Computed values

[GFN1-xTB (tight binding)] InGa₄P₄Sb (space group No. 44), (001)-plane biaxial strain: -1%: atomic volume = 23.7 Å³ per atom